amorphous indium-gallium oxide (3:1 In:Ga), O atom (bonded to 3 In and 1 Ga; 3.10 Å from the defect) at an O vacancy (charge 0; the missing O was bonded to 2 In and 2 Ga; nearest metals Ga at 1.5 Å, Ga at 1.7 Å, In at 2.5 Å, In at 2.7 Å and In at 3.6 Å); r²SCAN (remark: not checked against measurements; a learned potential made the glass; with the core hole its sign may differ); initial-state contribution to the O 1s binding energy shift from the average over O atoms in the defect-free film -0.24 eV; change in the atom's initial-state O 1s binding energy on introducing the defect -0.16 eV
gas-phase reaction MoOCl3 + (CH3)3CNH2 → MoO((CH3)3CNH)Cl2 + HCl; transition-state theory with Eckart tunneling on ωB97M-V//ωB97X-D3(BJ) (remark: this method missed its lab check on rates; the pair may be trapped as a complex); decadic logarithm of the reaction rate constant in cm³ per molecule per second at 100 °C in the high-pressure limit -19.0; decadic logarithm of the reaction rate constant in cm³ per molecule per second at 200 °C in the high-pressure limit -18.3; decadic logarithm of the reaction rate constant in cm³ per molecule per second at 300 °C in the high-pressure limit -17.9; decadic logarithm of the reaction rate constant in cm³ per molecule per second at 400 °C in the high-pressure limit -17.5
H migration along the coincidence-lattice interface of Cu(111) with Si-terminated 3C-SiC(111), matched at 13:9 surface cells, rotated by 13.9°, SiC strained by -1.4% and -1.4%; r²SCAN (remark: this method missed its lab check; an idealized interface); energy of substitutional H relative to the lowest-energy H configuration there 0.40 eV; energy difference between interstitial H and the most stable state of H there 0.00 eV
corundum (aluminium oxide), nearest-neighbor Ga_{Al}–La_{Al} pair, charge +2, spin 1, about C1 symmetry, nucleus: O with 4 Al at 1.85 to 2.00 Å, 2.51 Å from the atom with the most spin; HSE06; ¹⁷O HFC principal value Aii (lowest in magnitude) 0.83 MHz; ¹⁷O principal hyperfine coupling constant (middle by magnitude) 0.88 MHz; oxygen-17 hyperfine interaction tensor eigenvalue farthest from zero -13.4 MHz; core correction A1c to the ¹⁷O Fermi-contact hyperfine coupling 3.85 MHz
adsorbate-free Mo(110), band of the bend of CH bonded to two C and Co (mixed with the C-C stretch of CH bonded to two C and Co; the 4th highest in wavenumber of 6 such; 2 modes per cell) at the reacting site after the step CoCp(CO)2 → Co(C5H5)(CO)* + CO*, 1.1 nm² cell; r²SCAN+rVV10 (remark: such values missed their lab check in r2SCAN+rVV10; the product may have lower forms); minimum harmonic wavenumber among the band's modes 1001 cm^-1; maximum harmonic wavenumber among the band's modes 1012 cm^-1
substitutional In at the Co site 3.8 Å below the Co/Si-terminated CoSi2(110) surface; RPBE on rescaled rev-vdW-DF2 geometries (remark: the same calculation in rev-vdW-DF2 missed its lab check on pure metals); reaction energy for substituting In for Co, consuming InH3(g) and releasing 3/2 H2(g) and ferromagnetic Co(s) 2.09 eV
adsorbate-free Pt(111), C atom (in C11H10Co2O5; bonded to 2 C and 2 Co) of the adsorbed product of the step CCTBA → CO* + C11H10Co2O5* (CCTBA dissociates at its Co-C bond), coverage 0.94 per nm²; PBEsol ΔSCF on r²SCAN+rVV10 geometries (remark: its lab check passed, but had no case like this; the program warned about the relaxation's electronic state; the product may have lower forms); binding energy of the C 1s photoemission line (zero at the Fermi level, calibrated using one measured line) 283.56 eV
Cu2O (Pn-3m), Zn on Cu's site, net spin 0 μB at charge +1 and 1 μB at charge 0; DD-r²SCAN; configuration coordinate displacement ΔQ for the +1/0 transition 6.43 amu^½ Å; largest shift in atomic position between the relaxed +1 and 0 charge states 0.57 Å